Compound, System, Theory, Remark, Energy with respect to the bulk monoclinic (P21/c) phase and isolated H2O at 0 K [meV per cation]
unsupported (-101) nanosheet comprising 8 cationic layers of m-ZrO2 (P21/c), adsorbate density 1 H2O/35 Å² on each face, one-shot HSE06 on r²SCAN+rVV10 orbitals and geometries, not checked against measurements, 163.7
unsupported (-111) nanosheet comprising 8 cationic layers of m-Hf0.5Zr0.5O2 (P21/c), "alternating planes of hafnium and zirconium, uptake of 4 H2O per 44 Å² cell on each face", r²SCAN+rVV10, not checked against measurements, -68.3